Simulation summary

crystal & space group & case & method & result \\
\hline
Hf$_{5}$Ge$_{3}$B & #193 & (0001) face & r2SCAN & surface formation energy 2.04 J m⁻² \\
Al$_{4}$C$_{2}$SeS & #82 & - & r2SCAN & formation energy from the elements -0.64 eV/atom \\